Computed values

Formula  System  Theory  Remark  Result
Al(CH3)Cl* → Al(CH3)* + Cl* on Mo(111)  -  harmonic transition-state theory on RPBE//rev-vdW-DF2  -  log10 of the forward rate constant in s⁻¹ (200 °C) 11.1; log10 of the forward rate constant in s⁻¹ (300 °C) 11.4; log10 of the forward rate constant in s⁻¹ (400 °C) 11.6; log10 of the backward rate constant in s⁻¹ (300 °C, per site at unit coverages) 9.6
reaction RhCp(CO)2* + O* → Rh(cyclo[CCHCHCHCH])(CO)2* + OH* on Rh(211)  -  harmonic transition-state theory on RPBE//rev-vdW-DF2  a bond is so stretched that an adsorbate may be little more than its pieces; the barrier may be far too high, as the path may not begin at the reactant's lowest pose  log10 of the forward rate constant in s⁻¹ (200 °C, per site at unit coverages) -6.8; log10 of the forward rate constant in s⁻¹ (300 °C, per site at unit coverages) -3.3; log10 of the forward rate constant in s⁻¹ (400 °C, per site at unit coverages) -0.8
*RuO(C2H5)F3 + *H → *RuOF3 + *C2H6 on Ru(0001)  -  harmonic transition-state theory on rev-vdW-DF2  this method missed its lab check on barriers; only an estimate, as no saddle converged  log10 of the forward rate constant in s⁻¹ (200 °C, per site at unit coverages) -1.4; log10 of the forward rate constant in s⁻¹ (300 °C, per site at unit coverages) 1.2; log10 of the forward rate constant in s⁻¹ (400 °C, per site at unit coverages) 3.0; log10 of the backward rate constant in s⁻¹ (300 °C, per site at unit coverages) 1.6
CH3C(CH2)NH2* → CH2C(CH2)NH2* + H* on Cu(111)  -  harmonic transition-state theory on rev-vdW-DF2  this method missed its lab check on barriers  log10 of the forward rate constant in s⁻¹ (200 °C) 1.7; log10 of the forward rate constant in s⁻¹ (300 °C) 3.5; log10 of the forward rate constant in s⁻¹ (400 °C) 4.8; log10 of the backward rate constant in s⁻¹ (300 °C, per site at unit coverages) 7.1; log10 of the reaction probability per collision from the gas (300 °C) -6.1
Ir–F bond scission in IrF* to give Ir* and F* on H-modified Ir(211) (5.5 H adatoms per nm²)  1.09 nm² of surface per periodic cell  harmonic transition-state theory on RPBE//rev-vdW-DF2  -  log10 of the forward rate constant in s⁻¹ (200 °C) 0.2; log10 of the forward rate constant in s⁻¹ (300 °C) 2.3; log10 of the forward rate constant in s⁻¹ (400 °C) 3.8; log10 of the backward rate constant in s⁻¹ (300 °C, per site at unit coverages) 12.3
the reaction MoF6* → MoF5* + F* on Si-terminated tetragonal MoSi2(112) precovered with 16.9 Si per nm²  1.24 nm² cell  harmonic transition-state theory on RPBE//rev-vdW-DF2  the layer rearranges into a lower form than its reference; the layer has a lower arrangement that the search missed; the surface itself rearranges; counts from the reactant's rearranged layer; only an estimate, as no saddle converged; further bonds break past the saddle  log10 of the forward rate constant in s⁻¹ (200 °C) 13.0; log10 of the forward rate constant in s⁻¹ (300 °C) 13.1; log10 of the forward rate constant in s⁻¹ (400 °C) 13.1